First-principles data

* monoclinic HfO2 (P21/c), In on Hf's site next to interstitial Li, charge -1, spin 1/2, about C1 symmetry, nucleus: Hf with 7 O at 2.04 to 2.24 Å, 3.6 Å from the atom with the most spin: DD-PBE0 on HSE06 geometries (remark: hardly checked against measurements for such a metal; this charge is never the stable one; the orbital term is left out, and may be large; the isotropic part lacks core polarization) isotropic ¹⁷⁷Hf hyperfine coupling a 9.89 MHz, axial ¹⁷⁷Hf hyperfine coupling b (A∥ = a + 2b) -0.34 MHz
* HfZrO4 (HZO) (Pc), C-W pair (CO–WHf), polar orthorhombic phase, Hf and Zr in alternate (001) planes, charge -1, spin 1/2, on the O site with 1 Hf and 2 Zr at a mean 2.11 Å, about C1 symmetry, nucleus: Hf with 7 O at 2.03 to 2.28 Å, 3.75 Å from the atom with the most spin: hybrid DFT (HSE06) (remark: hardly checked against measurements for such a metal; the isotropic part lacks core polarization) isotropic ¹⁷⁷Hf hyperfine coupling a 2.54 MHz, axial ¹⁷⁷Hf hyperfine coupling b (A∥ = a + 2b) 0.36 MHz